A two-dimensional (2D) nanosheet of orthorhombic plutonium(III) iodide [Cmcm, #63] (2 layers) was studied in rVV10, where its net magnetization equals 1.25 Bohr magnetons per atom. cubic AlZnCoRh (1 1 0) [F-43m, #216] (8.2 Å film) was studied in DFT (r2SCAN), where its net magnetization equals 0.32 Bohr magnetons per atom.